First-principles data

Formula  Symmetry  System  Functional  Result
BaCaIrGa (112̄0) surface  No. 160  8.6 Å thin film  SOGGA  density of states within about 0.2 eV of the Fermi level 0.656 states/eV per atom
Ca₂N₂I (010) surface  No. 15  4.1 Å thin film  DFT (LDA)  density of states within about 0.2 eV of the Fermi level 0.436 states/eV per atom
HfRhNiSn  F-43m  -  DFT-PBEsol  density of states within about 0.2 eV of the Fermi level 0.671 states/eV per atom; mean Fermi velocity 3.353 10⁵ m/s; shear modulus (Hill average) 35.34 GPa; Young's modulus (Hill average) 99.64 GPa; elastic constant C11 200.6 GPa; elastic constant C12 175.1 GPa
Mg₂Zr₂Zn (101) surface  No. 139  9.3 Å thin film  DFT (LDA)  density of states within about 0.2 eV of the Fermi level 1.003 states/eV per atom